DFT results

compound; symmetry; case; theory; remark; result
HfZrO4; Pc; C on O's site next to F on O's site, polar orthorhombic phase, Hf and Zr in alternate (001) planes, charge -2, spin 1/2, on the O site with 1 Hf and 2 Zr at a mean 2.11 Å and the O site with 2 Hf and 2 Zr at a mean 2.19 Å, about C1 symmetry, nucleus: Zr with 6 O at 2.11 to 2.43 Å and 1 F at 2.14 Å, with the most spin; hybrid DFT (HSE06); not checked against measurements; "⁹¹Zr quadrupole coupling constant CQ 21.3 MHz; EFG asymmetry (Vxx − Vyy)/Vzz 0.42"
corundum (Al₂O₃); -; Zr-F pair (ZrAl–FO), charge -1, spin 1/2, about C1 symmetry, nucleus: Zr with 5 O at 2.06 to 2.37 Å and 1 F at 2.11 Å, part of the defect and with the most spin; DD-PBE0 on HSE06 geometries; not checked against measurements; ⁹¹Zr quadrupole coupling constant CQ -25.6 MHz
monoclinic ZrO₂; -; Ru substituting for Zr (RuZr), charge -3, spin 1/2, about C1 symmetry, nucleus: Zr with 7 O at 2.12 to 2.30 Å and 1 Ru at 2.68 Å, 2.68 Å from the atom with the most spin; r2SCAN on HSE06 geometries; "not checked against measurements; this charge is never the stable one"; ⁹¹Zr quadrupole coupling constant CQ 19.3 MHz
zircon-type ZrSiO₄; -; N-N pair (NO–NO), charge -1, spin 1/2, about C1 symmetry, nucleus: Zr with 7 O at 2.13 to 2.30 Å and 1 N at 2.16 Å, 2.16 Å from the atom with the most spin; DD-PBE0 on HSE06 geometries; "this charge is never the stable one; the sign means little, as η is near 1"; ⁹¹Zr quadrupole coupling constant CQ -28.7 MHz
ferroelectric orthorhombic HfO₂; -; Zr-Y pair (ZrHf–YHf), charge 0, spin 1/2, about C1 symmetry, nucleus: Zr with 7 O at 2.04 to 2.25 Å, part of the defect, 4.38 Å from the atom with the most spin; hybrid DFT (HSE06); "the electron may be partly the host's own; the sign means little, as η is near 1"; "⁹¹Zr quadrupole coupling constant CQ -16.8 MHz; EFG asymmetry (Vxx − Vyy)/Vzz 0.94"
AlN; -; vacancy-Zr pair (VN–ZrAl), charge +1, spin 1/2, about Cs symmetry, nucleus: Zr with 4 N at 2.04 to 2.79 Å, part of the defect and with the most spin; PBEsol on HSE06 geometries; not checked against measurements; ⁹¹Zr quadrupole coupling constant CQ -25.5 MHz
alpha-quartz SiO₂; P3₂21; Zr-Zr pair (ZrSi–ZrSi), charge -1, spin 1/2, about C1 symmetry, nucleus: Zr with 4 O at 1.93 to 1.97 Å, part of the defect, 3.06 Å from the atom with the most spin; PBEsol on HSE06 geometries; "not checked against measurements; a lower, rearranged state exists"; ⁹¹Zr quadrupole coupling constant CQ 38.8 MHz